Computed values

PBEsol run on Co5Ag2Cu in P3m1, -0.75% biaxial strain in the (0001) plane finished: lattice strain perpendicular to the (0001) planes = 0.526 %
rev-vdW-DF2 run on PbSnS3 in R3m, +2.4% biaxial strain in the (0001) plane finished: lattice strain perpendicular to the (0001) planes = -4.351 %
PBE+D3(BJ) run on LiZr₄N₄Cl₄ in No. 166, +0.75% biaxial strain in the (0001) plane finished: lattice strain perpendicular to the (0001) planes = -0.531 %
PBEsol run on Sn₆SiO₈ in No. 186, -2.4% biaxial strain in the (0001) plane finished: lattice strain perpendicular to the (0001) planes = 1.256 %
PBE run on CoAg3 in P-6m2, -1% biaxial strain in the (0001) plane finished: lattice strain perpendicular to the (0001) planes = 0.875 %
PBEsol run on ordered Sc₀.₅Al₀.₅N in No. 164, -0.75% biaxial strain in the (0001) plane finished: lattice strain perpendicular to the (0001) planes = 0.256 %
rev-vdW-DF2 run on PbSi₂C₂Sn in No. 156, +0.75% biaxial strain in the (0001) plane finished: lattice strain perpendicular to the (0001) planes = -0.140 %
PBEsol run on Hf₃V₂N₅ in No. 166, +1% biaxial strain in the (0001) plane finished: lattice strain perpendicular to the (0001) planes = -0.865 %
PBEsol run on Li₂BiSbO₆ in No. 146, +1.6% biaxial strain in the (0001) plane finished: lattice strain perpendicular to the (0001) planes = -0.593 %
PBE+D3(BJ) run on Bi2SSeTe in R3m, -0.5% biaxial strain in the (0001) plane finished: lattice strain perpendicular to the (0001) planes = 0.550 %
PBE+D3(BJ) run on WZrS₄ in No. 187, +3% biaxial strain in the (0001) plane finished: lattice strain perpendicular to the (0001) planes = -0.983 %
r2SCAN run on CaHgGeSb₂ in No. 187, -1.6% biaxial strain in the (0001) plane finished: lattice strain perpendicular to the (0001) planes = 4.828 %